{"compound": "La2Ni2Zn", "space_group": "No. 71", "method": "r2SCAN meta-GGA", "SC transition temperature (mu star = 0.10) [K]": 4.4, "SC transition temperature (mu star = 0.16) [K]": 2.5}
{"compound": "SrAuAl", "space_group": "No. 198", "method": "r2SCAN meta-GGA", "SC transition temperature (mu star = 0.10) [K]": 0.00, "SC transition temperature (mu star = 0.16) [K]": 0.00}
{"compound": "Bi3Se4", "space_group": "No. 166", "method": "PBEsol + SOC", "SC transition temperature (mu star = 0.10) [K]": 3.3, "SC transition temperature (mu star = 0.16) [K]": 1.6}
{"compound": "Zr6N", "space_group": "No. 162", "method": "r2SCAN meta-GGA", "SC transition temperature (mu star = 0.10) [K]": 4.0, "SC transition temperature (mu star = 0.16) [K]": 1.7}
{"compound": "ordered Hf0.5Zr0.5C", "space_group": "No. 123", "method": "PBEsol + SOC", "SC transition temperature (mu star = 0.10) [K]": 0.00, "SC transition temperature (mu star = 0.16) [K]": 0.00}
{"compound": "rock-salt hafnium nitride", "method": "r2SCAN meta-GGA", "SC transition temperature (mu star = 0.10) [K]": 16, "SC transition temperature (mu star = 0.16) [K]": 10}
{"compound": "Rh2Sb", "space_group": "No. 62", "method": "r2SCAN meta-GGA", "SC transition temperature (mu star = 0.10) [K]": 0.26, "SC transition temperature (mu star = 0.16) [K]": 0.00}
{"compound": "YAgSb2", "space_group": "No. 129", "method": "r2SCAN meta-GGA", "SC transition temperature (mu star = 0.10) [K]": 0.18, "SC transition temperature (mu star = 0.16) [K]": 0.00}
{"compound": "Sr2Pb3", "space_group": "P4/mbm", "method": "r2SCAN meta-GGA", "SC transition temperature (mu star = 0.10) [K]": 2.6, "SC transition temperature (mu star = 0.16) [K]": 1.5}
{"compound": "CrB-type HfAl", "method": "PBEsol + SOC", "SC transition temperature (mu star = 0.10) [K]": 0.95, "SC transition temperature (mu star = 0.16) [K]": 0.21}
{"compound": "LaZnGa6", "space_group": "No. 123", "method": "r2SCAN meta-GGA", "SC transition temperature (mu star = 0.10) [K]": 1.2, "SC transition temperature (mu star = 0.16) [K]": 0.36}
{"compound": "Zr4Al3", "space_group": "P6/mmm", "method": "r2SCAN meta-GGA", "SC transition temperature (mu star = 0.10) [K]": 0.00, "SC transition temperature (mu star = 0.16) [K]": 0.00}
{"compound": "LaMg2Cu9", "space_group": "No. 194", "method": "r2SCAN meta-GGA", "SC transition temperature (mu star = 0.10) [K]": 0.16, "SC transition temperature (mu star = 0.16) [K]": 0.00}
{"compound": "La2Zn7In", "space_group": "No. 115", "method": "r2SCAN meta-GGA", "SC transition temperature (mu star = 0.10) [K]": 3.4, "SC transition temperature (mu star = 0.16) [K]": 1.7}
{"compound": "YMgRh", "space_group": "Pnma", "method": "r2SCAN meta-GGA", "SC transition temperature (mu star = 0.10) [K]": 0.00, "SC transition temperature (mu star = 0.16) [K]": 0.00}
{"compound": "Ir4SiP", "space_group": "No. 123", "method": "PBEsol + SOC", "SC transition temperature (mu star = 0.10) [K]": 0.75, "SC transition temperature (mu star = 0.16) [K]": 0.11}
{"compound": "Co3Ge7", "space_group": "No. 229", "method": "r2SCAN meta-GGA", "SC transition temperature (mu star = 0.10) [K]": 0.00, "SC transition temperature (mu star = 0.16) [K]": 0.00}
{"compound": "SrAu5", "space_group": "P6/mmm", "method": "PBEsol + SOC", "SC transition temperature (mu star = 0.10) [K]": 0.15, "SC transition temperature (mu star = 0.16) [K]": 0.00}
{"compound": "Y2IrAl4Ge2", "space_group": "No. 139", "method": "r2SCAN meta-GGA", "SC transition temperature (mu star = 0.10) [K]": 0.00, "SC transition temperature (mu star = 0.16) [K]": 0.00}
{"compound": "Hf2TlC", "space_group": "P63/mmc", "method": "r2SCAN meta-GGA", "SC transition temperature (mu star = 0.10) [K]": 0.00, "SC transition temperature (mu star = 0.16) [K]": 0.00}
{"compound": "ordered Zr0.5Ti0.5N", "space_group": "No. 166", "method": "r2SCAN meta-GGA", "SC transition temperature (mu star = 0.10) [K]": 16, "SC transition temperature (mu star = 0.16) [K]": 9.9}
{"compound": "Cu2HfIn", "space_group": "No. 225", "method": "r2SCAN meta-GGA", "SC transition temperature (mu star = 0.10) [K]": 0.00, "SC transition temperature (mu star = 0.16) [K]": 0.00}
{"compound": "BaRh3Ga2", "space_group": "No. 191", "method": "r2SCAN meta-GGA", "SC transition temperature (mu star = 0.10) [K]": 0.30, "SC transition temperature (mu star = 0.16) [K]": 0.00}
{"compound": "cubic platinum dibismuthide", "method": "r2SCAN meta-GGA", "SC transition temperature (mu star = 0.10) [K]": 0.00, "SC transition temperature (mu star = 0.16) [K]": 0.00}